| compound | symmetry | case | functional | result |
|---|---|---|---|---|
| antifluorite sodium oxide | - | - | DFT (r2SCAN) | κph anisotropy ratio (max/min, 300 K, r2SCAN-BTE) 1.00; lowest directional κL at room temperature (r2SCAN, phonon BTE) 9.98 W/m·K; ⟨Γ/ω⟩ (phonon BTE, r2SCAN, 300 K) 4.6 %; phonon thermal conductivity κph in the direction where it is highest, from the Boltzmann equation with r2SCAN at room temperature 9.98 W/m·K; r2SCAN BTE mean free path Λ50 at 50% thermal conductivity accumulation at room temperature 18.6 nm; isotropic average of the lattice thermal conductivity tensor at room temperature without isotopic disorder (phonon Boltzmann equation, r2SCAN meta-GGA) 9.99 W/m·K |
| calcium zinc oxysulfide | #186 | - | DFT (r2SCAN) | κph anisotropy ratio (max/min, 300 K, r2SCAN-BTE) 1.27; lowest directional κL at room temperature (r2SCAN, phonon BTE) 6.01 W/m·K; ⟨Γ/ω⟩ (phonon BTE, r2SCAN, 300 K) 1.7 %; phonon thermal conductivity κph in the direction where it is highest, from the Boltzmann equation with r2SCAN at room temperature 7.63 W/m·K; r2SCAN BTE mean free path Λ50 at 50% thermal conductivity accumulation at room temperature 24.3 nm; isotropic average of the lattice thermal conductivity tensor at room temperature without isotopic disorder (phonon Boltzmann equation, r2SCAN meta-GGA) 7.23 W/m·K |
| NaLaS2 | I41/amd | temperature: 300 | DFT (r2SCAN) | κph anisotropy ratio (max/min, 300 K, r2SCAN-BTE) 1.74; fraction of the phonon thermal conductivity carried by interband tunneling at room temperature (r2SCAN BTE) 8 %; 4ph scattering rate Γ_4ph normalised by the total rate for heat-carrying modes at room temperature (BTE with r2SCAN force constants) 32 % |
| ZnPt3O6 | #65 | - | DFT (r2SCAN) | κph anisotropy ratio (max/min, 300 K, r2SCAN-BTE) 1.71; lowest directional κL at room temperature (r2SCAN, phonon BTE) 16.42 W/m·K; ⟨Γ/ω⟩ (phonon BTE, r2SCAN, 300 K) 1.2 %; phonon thermal conductivity κph in the direction where it is highest, from the Boltzmann equation with r2SCAN at room temperature 28.02 W/m·K; r2SCAN BTE mean free path Λ50 at 50% thermal conductivity accumulation at room temperature 112.5 nm; isotropic average of the lattice thermal conductivity tensor at room temperature without isotopic disorder (phonon Boltzmann equation, r2SCAN meta-GGA) 22.46 W/m·K |
| LiGaGe-type lithium zinc antimonide | - | - | DFT (r2SCAN) | κph anisotropy ratio (max/min, 300 K, r2SCAN-BTE) 1.18; lowest directional κL at room temperature (r2SCAN, phonon BTE) 1.98 W/m·K; ⟨Γ/ω⟩ (phonon BTE, r2SCAN, 300 K) 6.2 %; phonon thermal conductivity κph in the direction where it is highest, from the Boltzmann equation with r2SCAN at room temperature 2.34 W/m·K; r2SCAN BTE mean free path Λ50 at 50% thermal conductivity accumulation at room temperature 11.0 nm; isotropic average of the lattice thermal conductivity tensor at room temperature without isotopic disorder (phonon Boltzmann equation, r2SCAN meta-GGA) 2.11 W/m·K |
| Na5PrW4O16 | #88 | temperature: 300 | Boltzmann equation in r2SCAN | κph anisotropy ratio (max/min, 300 K, r2SCAN-BTE) 1.22; mode-averaged phonon linewidth normalized by frequency at room temperature with the r2SCAN meta-GGA 5.6 %; wave-like tunneling fraction of the lattice thermal conductivity at room temperature calculated with r2SCAN 59 % |